Simulation summary

| Crystal | System | Method | Length of the new Cl-In bond in the product [Å] |
|---|---|---|---|
| F-terminated bixbyite In₂O₃(111) (3.4 F nm⁻²) | ligand transfer F* + SiCl4 → Cl* + SiFCl3, which hands Cl to a top In atom (originally bonded to 3 O and 3 F), cell area 1.78 nm² | r²SCAN+rVV10 | 2.62 |